First-principles data

isolated slab with 8 metal-atom layers built from bulk P21/c HfO<sub>2</sub> in the (100) orientation, before adsorption by r2SCAN+rVV10 (remark: this method missed its lab check) => (d_1,2 − d<sub>bulk</sub>)/d<sub>bulk</sub> for cation planes numbered from the surface (mean over both sides of the slab) -2.2 %, (d_2,3 − d<sub>bulk</sub>)/d<sub>bulk</sub> for cation planes numbered from the surface (mean over both sides of the slab) 0.2 %, (d_3,4 − d<sub>bulk</sub>)/d<sub>bulk</sub> for cation planes numbered from the surface (mean over both sides of the slab) -0.1 %, (d_4,5 − d<sub>bulk</sub>)/d<sub>bulk</sub> for cation planes numbered from the surface (mean over both sides of the slab) 0.1 %